Calculated properties

DFT-PBEsol gives Ta3Ru4Cu (Pmmm) (-1% uniaxial strain along [001]) a mean atomic volume of 15 Å3/atom.
DFT-PBEsol gives BaAgBiTe₃ (P2₁/m, #11) a mean atomic volume of 33 Å3/atom.
DFT-PBEsol predicts that Y3In4Al2 (C2/m) has a mean atomic volume of 23 Å3/atom.
CHGNet 0.3.0 (machine-learned potential) predicts that KMoOsO6 (P312) has a mean atomic volume of 16 Å3/atom.
PET-OMat-S (machine-learned potential) gives NpAsSe (P4/nmm) a mean atomic volume of 22 Å3/atom.
DFT-r2SCAN gives SrCa4Ag5 (P4/mmm) (-0.5% biaxial strain in the (001) plane) a mean atomic volume of 26 Å3/atom.
DFT-PBEsol predicts that LaNi₂TaO₆ (R3, #146) has a mean atomic volume of 11 Å3/atom.
DFT-r2SCAN gives NiAu₃In (I4mm, #107) (at 10 GPa) a mean atomic volume of 16 Å3/atom.